YNiAl2 (Cmcm) was studied in r2SCAN+rVV10, where its mean atomic volume equals 17.6 Å3/atom.
Within PBEsol, CoCuAl12 (Cmmm) is found to have a mean atomic volume of 15.0 Å3/atom.
La3SeO3 (R-3) was studied in r2SCAN, where its mean atomic volume equals 21.9 Å3/atom.
Hf3NbN4 (R-3m) was studied in r2SCAN+rVV10, where its mean atomic volume equals 11.3 Å3/atom.
Pd5Zn (P-62m) was studied in PET-MAD-S 1.6 (machine-learned potential), where its mean atomic volume equals 14.7 Å3/atom.
Ca3Nb3Ir6Al2Zn (F222) was studied in r2SCAN+SOC, where its mean atomic volume equals 19.2 Å3/atom.
Within MACE-MPA-0 (machine-learned potential), W2Si (Fddd) is found to have a mean atomic volume of 14.4 Å3/atom.
ordered Zr0.25Ti0.75Pd3 (P-3m1) was studied in EAM (force field), where its mean atomic volume equals 16.1 Å3/atom.